Simulation summary

With r2SCANh, we obtain for Ra3Si2Te2 (P2/c) a total magnetic moment per atom of 0.00 μB per atom.